Mg2TaPt3 in P4/mmm; MACE-MPA-0 (machine-learned potential); stiffness matrix element C44: 92.11 GPa; Hill-averaged Poisson ratio: 0.295; polycrystalline longitudinal sound velocity: 4.181 km s⁻¹; isotropic aggregate VS: 2.255 km s⁻¹; Debye temperature from elastic constants: 297.1 K